When (Al, H) co-doped rutile TiO2 (1 Ti-site Al and 1 interstitial H in 8 f.u.) (coherent epitaxial (101) film on RuO2, most stable of the arrangements tested, P1 structure, in the ideal rutile frame) is calculated with DFT (LDA) (remark: the same calculation in r2SCAN+rVV10 missed its lab check; for one orientation of the dopants; r2SCAN+rVV10 missed a lab check of how strain shifts anatase's soft mode; undoped rutile TiO2 comes out much too soft), the soft-mode frequency along the a axis is 62 cm-1, the soft-mode frequency along the b axis is 62 cm-1, the ω_soft (E ∥ c) is 121 cm-1, the Δε_soft/ε_ion along a is 0.23, the soft-mode fraction of the ionic dielectric constant along b is 0.16 and the soft-mode fraction of the ionic dielectric tensor component ε_ion,cc is 0.44.